DFT results

near-interface V_N, SiO2 on the polar faces of GaN, in the GaN, 1.3 Å away from interface 1 with SiO2, gallium face (0001)
functional: HISS
remark: one site in one model; one charge is only metastable; the same calculation in HSE06 missed its lab check
E_t − E_v (-2/-3), GaN: 4.60 eV

interstitial H near the interface of Al2O3 on GaN(0001), 3.5 Å into the GaN from interface 2, the N face, (000-1), of GaN against Al2O3, bonded to 1 N at charge +1, bonded to 3 Ga at charge -1
functional: HISS
remark: one site in one model; one charge is only metastable; the H stays a proton, with its electrons on the stack's own atoms; its depth differs with its charge; the same calculation in HSE06 missed its lab check
E_t − E_v (+1/0), GaN: 4.74 eV

Ga3≡N• dangling bond near the Si3N4/polar GaN interfaces, in the GaN, 1.0 Å away from interface 2 with Si3N4, nitrogen face (000-1)
functional: HISS
remark: one site in one model; the same calculation in HSE06 failed its lab check on Si and SiC
E_t − E_v (0/-1), GaN: 1.76 eV

N vacancy near the interface of Al0.25Ga0.75N strained in-plane to the GaN(0001) lattice, d = 1.6 Å from interface 1 into GaN, (0001) Ga-face of GaN abutting Al0.25Ga0.75N, NN: 4 Ga
functional: TASK
remark: one site in one model; a metastable level in HSE06; the same calculation in HSE06 missed its lab check
E_t − E_v (+3/+2), GaN: 0.04 eV